Computed values

When Fe3AlC(0001) surface [R-3m] is calculated with r2SCAN, the electron work function is 5.04 eV.
When Ba3Pd2Cu(001) surface [Pnma] is calculated with r2SCAN+rVV10, the electron work function is 2.50 eV.